Calculated properties

H at an interstitial site in amorphous In-Ga oxide (In:Ga = 3:1 at. ratio), realization no. 4 of the 180-atom cell, electron chemical potential at the CBM, atomic reference ½H$_2$
functional: HSE06 (relaxed in HSE06)
remark: a learned potential made the glass; not checked against measurements; corrected for the glass's own relaxation
min. E$_f$ over sites (charge state +1): -1.19 eV

H at an interstitial site in amorphous In-Zn oxide (In:Zn = 1:2 at. ratio), realization no. 2 of the 156-atom cell, electron chemical potential at the CBM, atomic reference ½H$_2$
functional: HISS
remark: a learned potential made the glass; not checked against measurements; includes a lasting rearrangement of the glass
energy of formation at the most favourable site as a hydroxyl group with two neighbouring trapped electrons (charge -1): -0.28 eV

interstitial H in amorphous In-Hf-Zn-O with an In:Hf:Zn atomic ratio of 3:1:2, realization no. 4 of the 145-atom cell, electron chemical potential at the CBM, atomic reference ½H$_2$
functional: DD-PBE0
remark: a learned potential made the glass; not checked against measurements
min. E$_f$ over sites (charge state +1): -0.47 eV
formation energy of the charge -1 defect at its most stable site, with only hydrides counted in the -1 state: -0.09 eV

H at an interstitial site in amorphous Sn-Zn oxide (Sn:Zn = 1:1 at. ratio), realization no. 2 of the 155-atom cell, electron chemical potential at the CBM, atomic reference ½H$_2$
functional: DFT (r2SCAN)
remark: a learned potential made the glass; not checked against measurements
min. E$_f$ over sites (charge state +1): -1.41 eV

H_i in a-SnO$_2$, realization no. 5 of the 156-atom cell, electron chemical potential at the CBM, atomic reference ½H$_2$
functional: DFT (r2SCAN)
remark: a learned potential made the glass; not checked against measurements
min. E$_f$ over sites (charge state +1): -1.83 eV
formation energy of the charge -1 defect at its most stable site, with only hydrides counted in the -1 state: 1.02 eV

interstitial H in amorphous In-Sn-Zn oxide (In:Sn:Zn = 3:1:2), 145-atom sample no. 2, Fermi level at the conduction band minimum, against ½H2
functional: DFT (r2SCAN)
remark: a learned potential made the glass; not checked against measurements; includes a lasting rearrangement of the glass
energy of formation at the most favourable site as a hydroxyl group with two neighbouring trapped electrons (charge -1): 0.33 eV

interstitial H in amorphous In-W-Zn-O with an In:W:Zn atomic ratio of 3:1:2, realization no. 4 of the 155-atom cell, electron chemical potential at the CBM, atomic reference ½H$_2$
functional: DFT (r2SCAN)
remark: a learned potential made the glass; not checked against measurements
min. E$_f$ over sites (charge state +1): -1.17 eV
formation energy of the charge -1 defect at its most stable site, with only hydrides counted in the -1 state: 0.25 eV

interstitial H in amorphous In-Ga-Zn-O with an In:Ga:Zn atomic ratio of 2:2:1, realization no. 4 of the 168-atom cell, electron chemical potential at the CBM, atomic reference ½H$_2$
functional: HSE06 (relaxed in HSE06)
remark: a learned potential made the glass; not checked against measurements
formation energy of the charge -1 defect at its most stable site, with only hydrides counted in the -1 state: 0.33 eV

interstitial H in amorphous In-Ga-Zn-O with an In:Ga:Zn atomic ratio of 1:2:1, realization no. 4 of the 171-atom cell, electron chemical potential at the CBM, atomic reference ½H$_2$
functional: HISS
remark: a learned potential made the glass; not checked against measurements
formation energy of the charge -1 defect at its most stable site, with only hydrides counted in the -1 state: 0.31 eV
energy of formation at the most favourable site as a hydroxyl group with two neighbouring trapped electrons (charge -1): 0.00 eV

interstitial H in amorphous In-Sn-Zn oxide (In:Sn:Zn = 1:1:1), 150-atom sample no. 5, Fermi level at the conduction band minimum, against ½H2
functional: DFT (r2SCAN)
remark: a learned potential made the glass; not checked against measurements; the trap may ionise in a larger cell
energy of formation at the most favourable site as a hydroxyl group with two neighbouring trapped electrons (charge -1): 0.00 eV

interstitial H in amorphous In-Ga-Mg-O with an In:Ga:Mg atomic ratio of 1:1:1, realization no. 3 of the 154-atom cell, electron chemical potential at the CBM, atomic reference ½H$_2$
functional: DD-PBE0
remark: a learned potential made the glass; not checked against measurements
min. E$_f$ over sites (charge state +1): -0.16 eV
formation energy of the charge -1 defect at its most stable site, with only hydrides counted in the -1 state: -0.01 eV

V_O in a-In-Ga-Zn-O (In:Ga:Zn = 2:1:1), realization no. 2 of the 171-atom cell, electron chemical potential at the CBM, atomic reference ½O$_2$
functional: DD-PBE0
remark: a learned potential made the glass; not checked against measurements
min. E$_f$ over sites (charge state +2): 2.39 eV

H at an interstitial site in amorphous In-W oxide (In:W = 5:1 at. ratio), realization no. 1 of the 165-atom cell, electron chemical potential at the CBM, atomic reference ½H$_2$
functional: DD-PBE0
remark: a learned potential made the glass; not checked against measurements; includes a lasting rearrangement of the glass
energy of formation at the most favourable site as a hydroxyl group with two neighbouring trapped electrons (charge -1): -0.91 eV

H at an interstitial site in amorphous In-Ti oxide (In:Ti = 5:1 at. ratio), realization no. 5 of the 155-atom cell, electron chemical potential at the CBM, atomic reference ½H$_2$
functional: hybrid DFT (HSE06)
remark: a learned potential made the glass; not checked against measurements
min. E$_f$ over sites (charge state +1): -1.03 eV
formation energy of the charge -1 defect at its most stable site, with only hydrides counted in the -1 state: 0.81 eV
energy of formation at the most favourable site as a hydroxyl group with two neighbouring trapped electrons (charge -1): 0.08 eV

interstitial H in amorphous In-Ga-Zn oxide (In:Ga:Zn = 1:1:2), 162-atom sample no. 1, Fermi level at the conduction band minimum, against ½H2
functional: HSE06 (relaxed in HSE06)
remark: a learned potential made the glass; not checked against measurements
min. E$_f$ over sites (charge state +1): -1.09 eV

H at an interstitial site in amorphous In-Sn oxide (In:Sn = 9:1 at. ratio), realization no. 1 of the 153-atom cell, electron chemical potential at the CBM, atomic reference ½H$_2$
functional: DD-PBE0
remark: a learned potential made the glass; not checked against measurements
min. E$_f$ over sites (charge state +1): -1.51 eV
formation energy of the charge -1 defect at its most stable site, with only hydrides counted in the -1 state: 1.23 eV

interstitial H in amorphous In-Sn-Zn oxide (In:Sn:Zn = 4:1:1), mean over samples, Fermi level at the conduction band minimum, against ½H2
functional: HISS
remark: a learned potential made the glass; not checked against measurements
min. E$_f$ over sites (charge state +1): -1.32 eV
formation energy of the charge -1 defect at its most stable site, with only hydrides counted in the -1 state: 0.65 eV

H at an interstitial site in amorphous In-Hf oxide (In:Hf = 5:1 at. ratio), realization no. 1 of the 155-atom cell, electron chemical potential at the CBM, atomic reference ½H$_2$
functional: HISS
remark: a learned potential made the glass; not checked against measurements
min. E$_f$ over sites (charge state +1): -0.84 eV
formation energy of the charge -1 defect at its most stable site, with only hydrides counted in the -1 state: 0.57 eV
energy of formation at the most favourable site as a hydroxyl group with two neighbouring trapped electrons (charge -1): -0.05 eV

interstitial H in amorphous In-Al-Zn oxide (In:Al:Zn = 3:1:2), 154-atom sample no. 4, Fermi level at the conduction band minimum, against ½H2
functional: HISS
remark: a learned potential made the glass; not checked against measurements; includes a lasting rearrangement of the glass
energy of formation at the most favourable site as a hydroxyl group with two neighbouring trapped electrons (charge -1): -0.42 eV